Calculated properties

MoSnS₂Se₂ [C2/m, #12] by rVV10 → formation energy per atom -0.40 eV atom⁻¹
calcium copper arsenide (CaCuAs) [I4₁md, #109] by PET-MAD-S 1.6 (machine-learned potential) → formation energy per atom -0.90 eV atom⁻¹
Al₃InBP₅ [Cm, #8] by MACE-MPA-0 (machine-learned potential) → formation energy per atom -0.34 eV atom⁻¹
V₂CrMn intermetallic [Fm-3m, #225] by hybrid DFT (HSE06) → formation energy per atom 0.43 eV atom⁻¹
Y2TiNiSi2 [P-4m2] by DFT-PBEsol → formation energy per atom -0.75 eV atom⁻¹
Ca₅Cd₄Sn intermetallic [P4/mmm, #123] by DFT (LDA) (remark: doubtful: it includes the strain energy of another functional's geometry) → formation energy per atom -0.44 eV atom⁻¹
RhSnS [P21/c] by DFT-PBEsol → formation energy per atom -0.63 eV atom⁻¹
copper indium tin oxide (CuInSn₂O₆) [R3, #146] by DFT-PBEsol → formation energy per atom -1.45 eV atom⁻¹
copper cobalt gallium telluride (CuCo₂GaTe₄) [I-42m, #121] by DFT (LDA) (remark: not the ground state; doubtful: it includes the strain energy of another functional's geometry) → formation energy per atom 0.00 eV atom⁻¹
lead tin oxide (PbSnO₃) [P4/mbm, #127] by DFT (r2SCAN) → formation energy per atom -1.60 eV atom⁻¹
TiWRu₃Al₃ intermetallic [Pmm2, #25] by vdW-DF2 (remark: doubtful: it includes the strain energy of another functional's geometry) → formation energy per atom -0.27 eV atom⁻¹
zinc tin chloride (ZnSnCl₆) [P3, #143] by hybrid DFT (HSE06) → formation energy per atom -0.97 eV atom⁻¹
rubidium sodium manganese fluoride (RbNaMnF₅) [Pmmm, #47] by hybrid DFT (HSE06) → formation energy per atom -2.79 eV atom⁻¹
CrCu₂ intermetallic [I4/mmm, #139] by MS2 (remark: not the ground state; doubtful) → formation energy per atom 0.30 eV atom⁻¹
ZrAuGa intermetallic [P6₃/mmc, #194] by hybrid DFT (HSE06) → formation energy per atom -0.64 eV atom⁻¹
Mo₃Ru₂Ni intermetallic [P-6m2, #187] by DFT-PBEsol → formation energy per atom 0.09 eV atom⁻¹
Sb₂S₂Te [I4/mmm, #139] by DFT (LDA) (remark: doubtful: it includes the strain energy of another functional's geometry) → formation energy per atom -0.13 eV atom⁻¹
silver lithium titanium sulfide (Ag₂Li₂TiS₄) [I-42m, #121] by PET-OMat-S (machine-learned potential) → formation energy per atom -0.90 eV atom⁻¹
calcium hafnium nitride (CaHfN₂) [I4₁/amd, #141] by PET-OMAD-S (machine-learned potential) → formation energy per atom -1.65 eV atom⁻¹
yttrium gallium germanide (YGaGe) [P6₃/mmc, #194] by OFR2 (remark: doubtful: it includes the strain energy of another functional's geometry) → formation energy per atom -0.66 eV atom⁻¹
Cd2SiGeP3Bi [P1] by DFT (r2SCAN) → formation energy per atom -0.07 eV atom⁻¹
zirconium scandium boride (ZrScB₄) [P6/mmm, #191] by LAK (remark: doubtful: it includes the strain energy of another functional's geometry) → formation energy per atom -0.94 eV atom⁻¹
Ni₇CuIn₄ intermetallic [P-6m2, #187] by DFT (LDA) (remark: doubtful: it includes the strain energy of another functional's geometry) → formation energy per atom -0.03 eV atom⁻¹
As₄Se₅ [P2₁/m, #11] by PET-OMat-S+D3(BJ) (machine-learned potential) → formation energy per atom -0.04 eV atom⁻¹
K₄Te₃Se [Pm, #6] by PET-OMat-S (machine-learned potential) → formation energy per atom -0.85 eV atom⁻¹
manganese iron boride (MnFeB₈) [P2/m, #10] by SCAN (remark: doubtful: it includes the strain energy of another functional's geometry) → formation energy per atom -0.17 eV atom⁻¹
strontium magnesium nickel fluoride (SrMg₂NiF₈) [P2/m, #10] by DFT-PBEsol → formation energy per atom -3.08 eV atom⁻¹
TiWNiAl₅ intermetallic [P2, #3] by MS-PBEl (remark: doubtful: it includes the strain energy of another functional's geometry) → formation energy per atom -0.26 eV atom⁻¹
LaAg3Sb2 [P-3m1] by WC (remark: doubtful: it includes the strain energy of another functional's geometry) → formation energy per atom -0.42 eV atom⁻¹
cadmium zinc sulfide (CdZnS₂) [Pna2₁, #33] by r²SCAN+rVV10 (remark: doubtful: it includes the strain energy of another functional's geometry) → formation energy per atom -0.91 eV atom⁻¹
Zn₆Mg₂Cs₂As₃P₃ [C2, #5], C2 ordering, 73% unlike pairs by DFT-PBEsol → formation energy per atom -0.38 eV atom⁻¹
AlIn₃NAs₃ [P3m1, #156] by DFT-PBEsol → formation energy per atom -0.05 eV atom⁻¹